First-principles data

Compound & Space group & System & Theory & Shortest Pb–As bond length, q = +1 [Å] & off-center displacement of Pb (charge state +1) [Å] \\
\hline
cubic BAs & F-43m & Pb on B's site & hybrid DFT (HSE06) & 2.44 & 0.07 \\